Computed values

| formula | space group | functional | result |
|---|---|---|---|
| Sr$_{3}$CaPa$_{2}$P$_{6}$ | C2/m | HSE06 hybrid DFT | theoretical least direct gap 1.62 eV; theoretical band gap with spin-orbit coupling 1.45 eV; theoretical least direct gap with spin-orbit coupling 1.59 eV |
| AgAlSiO4 | R3c | r2SCAN meta-GGA | theoretical least direct gap 3.00 eV |
| RbBa$_{2}$Mg$_{2}$F$_{9}$ | R3m | HSE06 hybrid DFT | theoretical least direct gap 9.47 eV; theoretical band gap with spin-orbit coupling 9.43 eV |
| KMn$_{2}$SnBr$_{8}$ | P$\bar{3}$ | r²SCAN+U+rVV10 | theoretical least direct gap 0.85 eV; theoretical band gap with spin-orbit coupling 0.16 eV |